First-principles data

With r²SCAN+rVV10, we obtain for the IrSi(011) (MnP structure)–Ru(0001) interface an ideal work of separation (W_sep) of 4.18 J m-2, a W_ad (capped at 2γ_metal) of 4.18 J m-2, a contact angle of 73 ° and an equilibrium interface separation d_eq of 1.84 Å. Calculations on cubic TiPtGe(100) deposited on spinel ZnRh2O4(100) with r²SCAN+rVV10 yield a separation work of 4.14 J m-2, a closest atomic contact across the interface of 1.81 Å and an interface dipole potential step ΔV of -0.84 eV.